First-principles data

1. CH3Br adsorbed on Mo(111): detailed balance with unit sticking on r2SCAN+rVV10//rev-vdW-DF2 (remark: the same calculation in rev-vdW-DF2 missed its lab check on binding energies) log₁₀ of the desorption rate coefficient in s⁻¹ at 200 °C 5.9, log₁₀ of the desorption rate coefficient in s⁻¹ at 300 °C 7.3, log₁₀ of the desorption rate coefficient in s⁻¹ at 400 °C 8.3